Relaxed structures from a DFT study of Fe on Mo's site beside a vacancy of Se in free-standing monolayer 2H-MoSe2

They can include metastable forms and reference structures, such as a clean host or a free molecule. Learned potentials proposed many of the starting structures, and made any amorphous part.

A slab (FeMo35Se71, charge +1, net moment 1 μB), relaxed in rev-vdW-DF2:
107
Lattice="19.8217 0 0 -9.9108 17.1661 0 0 0 19" pbc="T T F"
Se 3.295 1.935 7.789
Se 6.605 1.92 7.841
Se 13.217 1.92 7.841
Se 16.527 1.935 7.789
Se -1.662 4.745 7.793
Se 1.662 4.745 7.794
Se 4.958 4.77 7.85
Se 14.864 4.77 7.85
Se -3.308 7.618 7.849
Se 0 7.619 7.839
Se 3.309 7.618 7.849
Se -1.655 10.485 7.847
Se 1.655 10.485 7.847
Se -6.608 13.347 7.824
Se 6.609 13.347 7.824
Se 9.911 13.332 7.812
Se -3.306 13.351 7.841
Se 0 13.352 7.846
Se 3.306 13.351 7.841
Se -8.303 16.218 7.789
Se -4.961 16.217 7.816
Se -1.653 16.22 7.844
Se 1.654 16.22 7.844
Se 4.961 16.217 7.817
Se 8.304 16.219 7.789
Se 0 1.787 7.855
Se 9.911 1.916 7.856
Se 8.26 4.772 7.863
Se 11.562 4.772 7.863
Se 6.61 7.627 7.86
Se 9.911 7.627 7.865
Se 13.212 7.627 7.86
Se -4.961 10.485 7.855
Se 4.961 10.485 7.855
Se 8.259 10.482 7.852
Se 11.563 10.482 7.852
Fe 9.912 17.079 9.318
Mo -1.599 2.849 9.432
Mo 1.599 2.849 9.432
Mo 3.265 0.03 9.453
Mo 6.589 0.01 9.506
Mo 9.911 0.005 9.52
Mo 13.233 0.01 9.506
Mo 16.557 0.03 9.453
Mo 4.935 2.857 9.51
Mo 8.251 2.862 9.529
Mo 11.571 2.862 9.529
Mo 14.886 2.857 9.51
Mo -3.284 5.696 9.514
Mo 0 5.668 9.48
Mo 3.284 5.696 9.514
Mo 6.602 5.721 9.534
Mo 9.911 5.721 9.539
Mo 13.22 5.721 9.534
Mo -1.653 8.569 9.515
Mo 1.654 8.569 9.515
Mo 4.955 8.575 9.53
Mo 8.259 8.584 9.536
Mo 11.564 8.584 9.536
Mo 14.867 8.575 9.529
Mo -3.307 11.445 9.519
Mo 0 11.44 9.517
Mo 3.308 11.446 9.519
Mo 6.618 11.456 9.52
Mo 9.911 11.451 9.517
Mo 13.204 11.456 9.52
Mo -4.973 14.315 9.499
Mo -1.658 14.311 9.514
Mo 1.658 14.311 9.514
Mo 4.973 14.315 9.499
Mo 8.276 14.328 9.473
Mo 11.547 14.327 9.473
Se -8.393 16.352 11.033
Se 8.395 16.353 11.032
Se 3.207 1.914 11.145
Se 16.615 1.914 11.145
Se 6.582 1.904 11.191
Se 9.911 1.906 11.199
Se 13.24 1.904 11.191
Se -1.6 4.69 11.163
Se 1.601 4.69 11.163
Se 4.937 4.756 11.193
Se 8.253 4.764 11.209
Se 11.569 4.764 11.209
Se 14.885 4.756 11.193
Se -3.291 7.606 11.192
Se 0 7.585 11.167
Se 3.292 7.606 11.192
Se 6.603 7.628 11.209
Se 9.911 7.631 11.211
Se 13.219 7.628 11.209
Se -4.96 10.497 11.193
Se -1.652 10.482 11.188
Se 1.652 10.482 11.188
Se 4.961 10.497 11.193
Se 8.262 10.503 11.2
Se 11.56 10.503 11.2
Se -6.634 13.391 11.174
Se -3.319 13.364 11.182
Se 0 13.355 11.185
Se 3.319 13.364 11.182
Se 6.634 13.391 11.174
Se 9.911 13.386 11.168
Se -5.006 16.235 11.154
Se -1.667 16.219 11.184
Se 1.667 16.219 11.184
Se 5.006 16.235 11.154

A slab (FeMo80Se161, charge +1, net moment 1 μB), relaxed in r2SCAN+rVV10:
242
Lattice="29.733 0 0 -14.8665 25.7495 0 0 0 19" pbc="T T F"
Se 3.308 1.934 7.778
Se 6.613 1.921 7.844
Se 23.123 1.92 7.847
Se 26.434 1.934 7.782
Se -1.662 4.762 7.782
Se 1.668 4.767 7.778
Se 0.001 7.629 7.846
Se -11.558 21.924 7.828
Se 11.552 21.919 7.825
Se 14.866 21.91 7.817
Se -13.243 24.788 7.777
Se -9.907 24.797 7.812
Se 9.903 24.794 7.813
Se 13.233 24.779 7.772
Se 0.006 1.801 7.852
Se 9.914 1.915 7.881
Se 13.216 1.913 7.896
Se 16.518 1.913 7.896
Se 19.82 1.915 7.882
Se 4.965 4.778 7.851
Se 8.265 4.777 7.88
Se 11.566 4.774 7.898
Se 14.867 4.773 7.905
Se 18.169 4.774 7.899
Se 21.471 4.775 7.882
Se 24.772 4.774 7.853
Se -3.308 7.623 7.862
Se 3.311 7.627 7.86
Se 6.614 7.635 7.882
Se 9.916 7.633 7.901
Se 13.217 7.632 7.91
Se 16.518 7.631 7.91
Se 19.82 7.632 7.902
Se 23.121 7.632 7.884
Se -4.958 10.487 7.89
Se -1.654 10.49 7.874
Se 1.655 10.491 7.873
Se 4.96 10.489 7.888
Se 8.263 10.491 7.9
Se 11.566 10.489 7.909
Se 14.867 10.488 7.913
Se 18.169 10.489 7.91
Se 21.471 10.489 7.902
Se -6.61 13.348 7.9
Se 6.61 13.349 7.898
Se 9.913 13.347 7.904
Se 13.216 13.345 7.907
Se 16.518 13.345 7.907
Se 19.82 13.347 7.905
Se -3.306 13.35 7.892
Se 0 13.352 7.888
Se 3.306 13.351 7.891
Se -8.262 16.209 7.896
Se -4.959 16.211 7.896
Se -1.654 16.213 7.894
Se 1.652 16.213 7.894
Se 4.957 16.211 7.895
Se 8.261 16.208 7.894
Se 11.564 16.203 7.893
Se 14.867 16.202 7.893
Se 18.169 16.204 7.894
Se -9.915 19.068 7.877
Se -6.61 19.072 7.885
Se -3.306 19.074 7.892
Se -0.001 19.075 7.894
Se 3.304 19.074 7.891
Se 6.608 19.071 7.883
Se 9.913 19.065 7.875
Se 13.214 19.057 7.866
Se 16.519 19.059 7.867
Se -8.259 21.934 7.86
Se -4.955 21.937 7.88
Se -1.652 21.938 7.89
Se 1.651 21.937 7.89
Se 4.953 21.936 7.879
Se 8.255 21.931 7.858
Se -6.605 24.802 7.862
Se -3.302 24.801 7.885
Se 0 24.801 7.893
Se 3.302 24.801 7.885
Se 6.603 24.802 7.862
Fe 14.852 25.634 9.306
Mo 3.281 0.034 9.426
Mo 26.452 0.024 9.428
Mo -1.597 2.869 9.396
Mo 1.608 2.878 9.39
Mo 6.585 0.012 9.496
Mo 9.901 0.006 9.533
Mo 13.211 0.004 9.549
Mo 16.521 0.004 9.549
Mo 19.832 0.005 9.533
Mo 23.146 0.01 9.497
Mo 4.938 2.862 9.488
Mo 8.246 2.862 9.528
Mo 11.558 2.863 9.55
Mo 21.489 2.86 9.53
Mo 24.8 2.858 9.491
Mo -3.281 5.692 9.501
Mo 0.003 5.672 9.462
Mo 3.283 5.697 9.499
Mo 6.6 5.721 9.53
Mo 23.136 5.718 9.532
Mo -4.949 8.568 9.537
Mo -1.651 8.565 9.514
Mo 1.653 8.566 9.513
Mo 4.951 8.57 9.535
Mo -3.301 11.435 9.542
Mo 0 11.433 9.535
Mo 3.302 11.436 9.542
Mo -1.652 14.301 9.548
Mo 1.652 14.301 9.548
Mo -6.613 17.17 9.549
Mo 3.306 17.167 9.55
Mo 6.612 17.169 9.548
Mo 9.916 17.17 9.545
Mo 13.216 17.169 9.543
Mo 16.517 17.17 9.544
Mo 19.816 17.171 9.547
Mo -8.27 20.037 9.53
Mo -4.963 20.033 9.542
Mo -1.655 20.031 9.549
Mo 1.654 20.031 9.548
Mo 4.962 20.032 9.541
Mo 8.268 20.035 9.529
Mo 11.573 20.039 9.517
Mo 14.866 20.034 9.51
Mo 18.157 20.043 9.518
Mo -13.222 22.9 9.459
Mo -9.932 22.904 9.492
Mo -6.62 22.899 9.522
Mo -3.31 22.894 9.542
Mo 0 22.893 9.548
Mo 3.309 22.894 9.542
Mo 6.618 22.897 9.522
Mo 9.928 22.9 9.491
Mo 13.215 22.894 9.457
Mo 14.867 2.863 9.557
Mo 18.176 2.863 9.551
Mo 9.907 5.721 9.552
Mo 13.214 5.722 9.563
Mo 16.521 5.722 9.564
Mo 19.828 5.72 9.553
Mo 8.256 8.58 9.554
Mo 11.562 8.582 9.566
Mo 14.867 8.582 9.57
Mo 18.173 8.581 9.566
Mo 21.479 8.578 9.555
Mo -6.605 11.438 9.555
Mo 6.606 11.439 9.554
Mo 9.911 11.442 9.563
Mo 13.215 11.443 9.569
Mo 16.519 11.443 9.569
Mo 19.823 11.442 9.565
Mo -8.261 14.305 9.558
Mo -4.957 14.303 9.553
Mo 4.957 14.303 9.552
Mo 8.261 14.305 9.557
Mo 11.564 14.305 9.56
Mo 14.867 14.305 9.561
Mo 18.169 14.306 9.561
Mo -3.307 17.168 9.551
Mo 0 17.166 9.551
Se -13.332 24.932 11.001
Se 13.319 24.916 11.006
Se 3.199 1.924 11.098
Se 26.539 1.915 11.099
Se -1.591 4.688 11.13
Se 1.599 4.692 11.131
Se 0.002 7.576 11.145
Se 14.865 21.972 11.136
Se -9.968 24.826 11.127
Se 9.963 24.821 11.127
Se 6.57 1.907 11.164
Se 9.892 1.908 11.194
Se 13.209 1.907 11.209
Se 16.524 1.907 11.209
Se 19.841 1.907 11.195
Se 23.164 1.904 11.166
Se 24.806 4.747 11.167
Se 4.931 4.751 11.163
Se 8.242 4.761 11.195
Se 11.555 4.765 11.213
Se 14.867 4.766 11.219
Se 18.179 4.764 11.214
Se 21.493 4.76 11.196
Se -3.283 7.591 11.174
Se 3.287 7.594 11.173
Se 6.595 7.618 11.199
Se 9.903 7.624 11.215
Se 13.212 7.626 11.224
Se 16.522 7.626 11.225
Se 19.832 7.623 11.216
Se 23.141 7.616 11.201
Se -4.945 10.473 11.201
Se -1.646 10.464 11.187
Se 1.648 10.465 11.186
Se 4.947 10.475 11.2
Se 8.253 10.485 11.215
Se 11.56 10.489 11.224
Se 14.867 10.49 11.228
Se 18.174 10.488 11.225
Se 21.481 10.484 11.216
Se -6.605 13.348 11.213
Se -3.301 13.341 11.205
Se 0 13.338 11.2
Se 3.301 13.342 11.204
Se 6.605 13.348 11.212
Se 9.91 13.353 11.218
Se 13.215 13.355 11.222
Se 16.519 13.355 11.222
Se 19.823 13.353 11.219
Se -8.264 16.221 11.208
Se -4.959 16.215 11.207
Se -1.653 16.21 11.206
Se 1.653 16.21 11.206
Se 4.959 16.215 11.207
Se 8.264 16.22 11.207
Se 11.566 16.222 11.208
Se 14.866 16.223 11.207
Se 18.167 16.223 11.209
Se -9.927 19.096 11.187
Se -6.621 19.087 11.197
Se -3.311 19.08 11.203
Se -0.001 19.077 11.205
Se 3.31 19.079 11.203
Se 6.619 19.086 11.196
Se 9.925 19.093 11.186
Se 13.22 19.093 11.182
Se 16.512 19.094 11.183
Se -4.973 21.947 11.192
Se -1.658 21.941 11.203
Se 1.657 21.941 11.202
Se 4.972 21.946 11.191
Se -11.59 21.979 11.153
Se -8.287 21.959 11.17
Se 8.284 21.955 11.169
Se 11.585 21.973 11.152
Se -6.64 24.809 11.173
Se -3.318 24.801 11.198
Se 0 24.799 11.205
Se 3.317 24.801 11.198
Se 6.638 24.807 11.173

A slab (FeMo35Se71, net moment 2 μB), relaxed in rev-vdW-DF2:
107
Lattice="19.8217 0 0 -9.9108 17.1661 0 0 0 19" pbc="T T F"
Se 3.318 1.929 7.783
Se 6.612 1.92 7.844
Se 13.21 1.92 7.844
Se 16.504 1.928 7.783
Se -1.657 4.737 7.81
Se 1.658 4.737 7.811
Se -6.598 13.347 7.831
Se -3.299 13.344 7.849
Se 3.299 13.344 7.848
Se 6.598 13.346 7.831
Se 9.911 13.353 7.83
Se -8.271 16.211 7.791
Se -4.942 16.209 7.813
Se -1.647 16.214 7.846
Se 1.647 16.214 7.846
Se 4.942 16.209 7.813
Se 8.269 16.21 7.79
Se 0 1.745 7.888
Se 9.911 1.916 7.858
Se 4.96 4.776 7.854
Se 8.26 4.778 7.868
Se 11.561 4.778 7.868
Se 14.862 4.776 7.854
Se -3.304 7.616 7.86
Se 0 7.612 7.853
Se 3.304 7.616 7.86
Se 6.609 7.634 7.87
Se 9.911 7.636 7.875
Se 13.213 7.634 7.87
Se -4.957 10.485 7.866
Se -1.652 10.48 7.858
Se 1.652 10.48 7.858
Se 4.957 10.484 7.866
Se 8.259 10.493 7.864
Se 11.562 10.493 7.864
Se 0 13.345 7.853
Fe 9.909 17.011 9.327
Mo -1.627 2.823 9.43
Mo 1.627 2.822 9.43
Mo 3.313 0.043 9.453
Mo 6.601 0.004 9.507
Mo 9.911 0.003 9.523
Mo 13.221 0.004 9.507
Mo 16.509 0.042 9.453
Mo 4.945 2.863 9.51
Mo 8.255 2.864 9.531
Mo 11.566 2.864 9.531
Mo 14.877 2.862 9.51
Mo -3.285 5.695 9.522
Mo 0 5.671 9.498
Mo 3.286 5.695 9.522
Mo 6.604 5.725 9.539
Mo 9.911 5.726 9.545
Mo 13.218 5.725 9.539
Mo -4.951 8.576 9.539
Mo -1.65 8.566 9.527
Mo 1.651 8.566 9.527
Mo 4.951 8.576 9.539
Mo 8.258 8.592 9.545
Mo 11.564 8.592 9.545
Mo -3.302 11.442 9.529
Mo 0 11.437 9.528
Mo 3.302 11.442 9.529
Mo -6.611 11.459 9.53
Mo 6.611 11.458 9.53
Mo 9.911 11.463 9.527
Mo -8.251 14.335 9.482
Mo -4.96 14.313 9.505
Mo -1.653 14.307 9.52
Mo 1.653 14.307 9.52
Mo 4.96 14.312 9.505
Mo 8.25 14.334 9.481
Se -8.362 16.358 11.033
Se 8.361 16.356 11.034
Se 3.232 1.91 11.154
Se 6.588 1.904 11.189
Se 9.911 1.906 11.2
Se 13.234 1.904 11.189
Se 16.591 1.91 11.154
Se -1.607 4.671 11.166
Se 1.607 4.671 11.166
Se 4.94 4.756 11.196
Se 8.254 4.766 11.211
Se 11.568 4.766 11.211
Se 14.882 4.755 11.196
Se -3.29 7.6 11.201
Se 0 7.582 11.182
Se 3.29 7.6 11.201
Se 6.602 7.631 11.215
Se 9.911 7.637 11.217
Se 13.219 7.631 11.215
Se -4.957 10.497 11.203
Se -1.651 10.479 11.199
Se 1.651 10.479 11.199
Se 4.956 10.496 11.203
Se 8.262 10.513 11.207
Se 11.56 10.513 11.207
Se -6.623 13.394 11.184
Se -3.312 13.361 11.189
Se 0 13.352 11.193
Se 3.311 13.361 11.189
Se 6.622 13.393 11.184
Se 9.911 13.41 11.168
Se -4.988 16.233 11.16
Se -1.662 16.218 11.188
Se 1.662 16.218 11.188
Se 4.988 16.232 11.16

A slab (FeMo80Se161, net moment 2 μB), relaxed in r2SCAN+rVV10:
242
Lattice="29.733 0 0 -14.8665 25.7495 0 0 0 19" pbc="T T F"
Se 3.324 1.93 7.769
Se 6.619 1.92 7.844
Se 23.114 1.92 7.844
Se 26.409 1.93 7.768
Se -1.661 4.752 7.796
Se 1.661 4.752 7.796
Se -11.542 21.92 7.825
Se 11.542 21.92 7.825
Se 14.866 21.929 7.827
Se -13.21 24.775 7.768
Se -9.888 24.79 7.805
Se 9.888 24.79 7.805
Se 13.21 24.776 7.769
Se 0 1.752 7.888
Se 9.918 1.914 7.879
Se 13.217 1.912 7.894
Se 16.516 1.912 7.894
Se 19.815 1.914 7.879
Se 4.964 4.781 7.852
Se 8.265 4.778 7.881
Se 11.566 4.776 7.899
Se 14.866 4.775 7.905
Se 18.167 4.776 7.899
Se 21.468 4.778 7.881
Se 24.769 4.781 7.852
Se -3.305 7.625 7.869
Se 0 7.623 7.857
Se 3.305 7.624 7.869
Se 6.611 7.636 7.888
Se 9.914 7.636 7.905
Se 13.216 7.635 7.913
Se 16.517 7.636 7.913
Se 19.819 7.636 7.904
Se 23.122 7.636 7.888
Se -4.956 10.488 7.898
Se -1.653 10.488 7.886
Se 1.653 10.488 7.886
Se 4.956 10.488 7.898
Se 8.261 10.493 7.908
Se 11.564 10.494 7.916
Se 14.866 10.494 7.919
Se 18.169 10.494 7.916
Se 21.472 10.493 7.908
Se -6.608 13.349 7.908
Se -3.304 13.348 7.902
Se 0 13.349 7.899
Se 3.304 13.348 7.902
Se 6.608 13.349 7.908
Se 9.912 13.351 7.913
Se 13.215 13.352 7.915
Se 16.518 13.352 7.915
Se 19.821 13.351 7.912
Se -8.259 16.208 7.903
Se -4.955 16.208 7.903
Se -1.651 16.208 7.903
Se 1.652 16.208 7.903
Se 4.955 16.208 7.903
Se 8.259 16.208 7.903
Se 11.563 16.21 7.901
Se 14.866 16.211 7.901
Se 18.17 16.21 7.901
Se -9.909 19.067 7.881
Se -6.603 19.067 7.889
Se -3.301 19.069 7.896
Se 0 19.069 7.899
Se 3.301 19.069 7.896
Se 6.603 19.067 7.889
Se 9.909 19.067 7.881
Se 13.213 19.068 7.873
Se 16.52 19.068 7.873
Se -8.246 21.927 7.859
Se -4.947 21.931 7.88
Se -1.649 21.932 7.892
Se 1.649 21.932 7.892
Se 4.947 21.931 7.88
Se 8.246 21.927 7.859
Se -6.593 24.797 7.858
Se -3.297 24.797 7.884
Se 0 24.797 7.892
Se 3.297 24.797 7.884
Se 6.593 24.797 7.858
Fe 14.867 25.557 9.303
Mo 3.321 0.044 9.42
Mo 26.412 0.045 9.42
Mo -1.629 2.84 9.392
Mo 1.629 2.84 9.392
Mo 6.6 0.004 9.492
Mo 9.908 0.003 9.531
Mo 13.214 0.002 9.548
Mo 16.519 0.002 9.548
Mo 19.824 0.003 9.531
Mo 23.133 0.004 9.492
Mo 4.943 2.864 9.486
Mo 8.253 2.862 9.526
Mo 11.56 2.863 9.548
Mo 18.172 2.863 9.548
Mo 21.48 2.862 9.526
Mo 24.79 2.864 9.486
Mo -3.285 5.695 9.504
Mo 0 5.674 9.476
Mo 3.285 5.695 9.504
Mo 6.601 5.721 9.532
Mo 23.132 5.721 9.532
Mo -4.948 8.57 9.543
Mo -1.65 8.564 9.525
Mo 1.65 8.564 9.525
Mo 4.948 8.569 9.543
Mo 0 11.432 9.547
Mo 13.215 17.178 9.55
Mo 16.518 17.178 9.55
Mo -11.567 20.044 9.521
Mo -8.26 20.033 9.533
Mo -4.957 20.029 9.545
Mo 4.957 20.029 9.546
Mo 8.26 20.033 9.533
Mo 11.567 20.044 9.521
Mo 14.866 20.045 9.513
Mo -13.191 22.905 9.456
Mo -9.916 22.898 9.49
Mo -6.608 22.895 9.522
Mo -3.304 22.89 9.542
Mo 0 22.889 9.549
Mo 3.304 22.89 9.542
Mo 6.608 22.895 9.522
Mo 9.916 22.898 9.49
Mo 13.191 22.905 9.456
Mo 14.866 2.863 9.556
Mo 9.908 5.722 9.553
Mo 13.214 5.724 9.564
Mo 16.519 5.724 9.564
Mo 19.825 5.722 9.553
Mo 8.255 8.581 9.559
Mo 11.561 8.584 9.569
Mo 14.866 8.585 9.573
Mo 18.172 8.585 9.569
Mo 21.478 8.581 9.559
Mo -6.604 11.439 9.562
Mo -3.3 11.434 9.552
Mo 3.3 11.434 9.552
Mo 6.604 11.439 9.562
Mo 9.909 11.445 9.57
Mo 13.214 11.448 9.575
Mo 16.519 11.448 9.575
Mo 19.824 11.445 9.57
Mo -8.258 14.306 9.565
Mo -4.954 14.302 9.562
Mo -1.651 14.3 9.559
Mo 1.651 14.3 9.559
Mo 4.954 14.302 9.562
Mo 8.258 14.306 9.566
Mo 11.563 14.311 9.568
Mo 14.866 14.312 9.568
Mo 18.17 14.311 9.568
Mo -9.913 17.172 9.553
Mo -6.608 17.168 9.556
Mo -3.304 17.165 9.558
Mo 0 17.164 9.559
Mo 3.304 17.165 9.558
Mo 6.608 17.168 9.556
Mo 9.913 17.172 9.553
Mo -1.652 20.027 9.553
Mo 1.652 20.027 9.553
Se -13.304 24.929 10.994
Se 13.304 24.929 10.994
Se 3.223 1.912 11.106
Se 26.51 1.912 11.105
Se -1.604 4.671 11.128
Se 1.604 4.671 11.128
Se 14.866 21.998 11.126
Se -9.949 24.822 11.124
Se 9.949 24.822 11.124
Se 6.577 1.903 11.158
Se 9.896 1.906 11.192
Se 13.21 1.906 11.208
Se 16.523 1.906 11.208
Se 19.837 1.906 11.192
Se 23.156 1.903 11.158
Se 4.932 4.748 11.165
Se 24.801 4.748 11.165
Se 8.243 4.759 11.194
Se 11.555 4.764 11.212
Se 14.866 4.766 11.218
Se 18.178 4.764 11.212
Se 21.49 4.759 11.194
Se -3.285 7.587 11.181
Se 0 7.572 11.158
Se 3.285 7.587 11.181
Se 6.594 7.615 11.203
Se 9.903 7.623 11.218
Se 13.212 7.627 11.226
Se 16.521 7.627 11.226
Se 19.83 7.623 11.218
Se 23.139 7.615 11.203
Se -4.946 10.472 11.209
Se -1.647 10.461 11.198
Se 1.647 10.461 11.198
Se 4.946 10.472 11.209
Se 8.252 10.485 11.221
Se 11.56 10.491 11.229
Se 14.867 10.493 11.232
Se 18.173 10.491 11.229
Se 21.481 10.485 11.221
Se -6.604 13.348 11.22
Se -3.3 13.34 11.214
Se 0 13.336 11.211
Se 3.3 13.34 11.214
Se 6.604 13.348 11.22
Se 9.909 13.356 11.225
Se 13.214 13.36 11.228
Se 16.519 13.36 11.228
Se 19.823 13.356 11.225
Se -8.261 16.222 11.215
Se -4.957 16.214 11.215
Se -1.652 16.209 11.215
Se 1.652 16.209 11.215
Se 4.956 16.214 11.215
Se 8.261 16.222 11.215
Se 11.565 16.229 11.214
Se 14.866 16.233 11.213
Se 18.167 16.229 11.214
Se -9.92 19.097 11.191
Se -6.614 19.086 11.202
Se -3.308 19.078 11.209
Se 0 19.076 11.212
Se 3.308 19.078 11.209
Se 6.615 19.086 11.202
Se 9.92 19.097 11.191
Se 13.22 19.107 11.186
Se 16.513 19.107 11.186
Se -4.966 21.945 11.193
Se -1.655 21.939 11.205
Se 1.655 21.939 11.205
Se 4.966 21.945 11.193
Se -11.576 21.981 11.155
Se -8.275 21.957 11.17
Se 8.275 21.957 11.17
Se 11.576 21.981 11.155
Se -6.63 24.806 11.171
Se -3.313 24.799 11.197
Se 0 24.798 11.205
Se 3.313 24.799 11.197
Se 6.63 24.806 11.171

A slab (FeMo35Se71, charge -1, net moment 1 μB), relaxed in rev-vdW-DF2:
107
Lattice="19.8217 0 0 -9.9108 17.1661 0 0 0 19" pbc="T T F"
Se 3.315 1.932 7.798
Se 16.518 1.925 7.8
Se -1.651 4.741 7.808
Se 1.656 4.741 7.809
Se 0 7.623 7.85
Se -6.596 13.346 7.834
Se 6.588 13.337 7.832
Se 9.911 13.351 7.829
Se -8.26 16.213 7.796
Se -4.938 16.21 7.818
Se 4.936 16.205 7.819
Se 8.24 16.191 7.777
Se 0.005 1.704 7.899
Se 6.612 1.918 7.856
Se 9.913 1.914 7.872
Se 13.215 1.916 7.855
Se 4.96 4.776 7.861
Se 8.261 4.774 7.881
Se 11.565 4.773 7.881
Se 14.867 4.772 7.862
Se -3.302 7.616 7.865
Se 3.302 7.616 7.865
Se 6.608 7.631 7.878
Se 9.912 7.632 7.885
Se 13.216 7.63 7.878
Se -4.954 10.483 7.871
Se -1.652 10.483 7.862
Se 1.65 10.483 7.861
Se 4.952 10.48 7.87
Se 8.257 10.49 7.869
Se 11.565 10.491 7.87
Se -3.298 13.345 7.856
Se -0.001 13.346 7.86
Se 3.293 13.342 7.854
Se -1.646 16.213 7.856
Se 1.646 16.212 7.856
Fe 9.88 16.928 9.29
Mo -1.586 2.842 9.43
Mo 1.601 2.842 9.43
Mo 3.328 0.044 9.459
Mo 6.602 -0.001 9.516
Mo 9.911 -0.001 9.534
Mo 13.22 -0.001 9.516
Mo 16.503 0.028 9.457
Mo 4.944 2.866 9.516
Mo 8.256 2.86 9.543
Mo 11.572 2.859 9.543
Mo 14.884 2.861 9.515
Mo -3.277 5.694 9.525
Mo 0.002 5.686 9.494
Mo 3.281 5.696 9.525
Mo 6.602 5.725 9.547
Mo 13.224 5.723 9.547
Mo -4.947 8.575 9.545
Mo -1.648 8.572 9.529
Mo 1.649 8.572 9.529
Mo 4.948 8.574 9.545
Mo -3.301 11.442 9.535
Mo -0.001 11.438 9.533
Mo 3.299 11.441 9.534
Mo -6.607 11.458 9.534
Mo 6.605 11.452 9.533
Mo 9.91 11.461 9.527
Mo -8.247 14.334 9.478
Mo -4.958 14.312 9.511
Mo -1.652 14.306 9.529
Mo 1.65 14.304 9.528
Mo 4.953 14.307 9.51
Mo 8.24 14.326 9.475
Mo 9.913 5.723 9.555
Mo 8.257 8.59 9.551
Mo 11.567 8.59 9.551
Se 8.359 16.338 11.027
Se -8.377 16.363 11.015
Se 16.617 1.913 11.145
Se 3.215 1.92 11.151
Se 6.584 1.901 11.198
Se 9.913 1.903 11.211
Se 13.244 1.899 11.198
Se -1.587 4.676 11.176
Se 1.592 4.677 11.175
Se 4.933 4.756 11.202
Se 8.252 4.765 11.22
Se 11.574 4.764 11.22
Se 14.894 4.752 11.201
Se -3.284 7.598 11.203
Se 0.001 7.588 11.183
Se 3.285 7.599 11.204
Se 6.6 7.631 11.221
Se 9.912 7.637 11.223
Se 13.224 7.63 11.221
Se -4.955 10.496 11.207
Se -1.651 10.479 11.204
Se 1.649 10.479 11.204
Se 4.953 10.494 11.207
Se 8.261 10.514 11.209
Se 11.56 10.516 11.209
Se -6.626 13.396 11.185
Se -3.313 13.36 11.195
Se -0.001 13.35 11.201
Se 3.31 13.358 11.196
Se 6.62 13.388 11.184
Se 9.909 13.413 11.161
Se -4.987 16.231 11.17
Se -1.662 16.215 11.198
Se 1.663 16.214 11.198
Se 4.987 16.226 11.167
